Simulation summary

r²SCAN predicts that PtLi2Si3 [P6_3/mmc, no. 194] has an absorption cross section per unit volume of a small sphere in water from 400 to 700 nm of 9.2 μm²/μm³ and an absorption cross section per unit volume of a small sphere in water from 700 to 1350 nm of 1.6 μm²/μm³.

r²SCAN predicts that InZn11 [I4_1/amd, no. 141] has an absorption cross section per unit volume of a small sphere in water from 400 to 700 nm of 5.0 μm²/μm³ and an absorption cross section per unit volume of a small sphere in water from 700 to 1350 nm of 1.7 μm²/μm³.